Computed values

Within HSE06, Sr₆AsP₃ (space group Cm) (remark: doubtful: it includes the strain energy of another functional's geometry) is found to have a ΔE_mix vs. P-3m1 Sr₃P₂ and P-3m1 Sr₃As₂ of 1.975 meV per atom.
Within PBEsol+D3, Sr₃AsP (space group P3m1) (remark: doubtful: it includes the strain energy of another functional's geometry) is found to have a ΔE_mix vs. P-3m1 Sr₃P₂ and P-3m1 Sr₃As₂ of 3.234 meV per atom.